Calculated properties

Formula; Space group; Case; Functional; Result
Ni3AuAl2; P6/mmm; -; r²SCAN; density of states within about 0.2 eV of the Fermi level 0.638 states/eV per atom
Mo5 Ti3; #123; on the lattice of Ti3Co5; r²SCAN; "density of states within about 0.2 eV of the Fermi level 0.768 states/eV per atom; shear modulus (Hill average) 97.18 GPa; Young's modulus (Hill average) 270.1 GPa; elastic constant C11 613.0 GPa; elastic constant C12 270.4 GPa; elastic constant C13 315.7 GPa"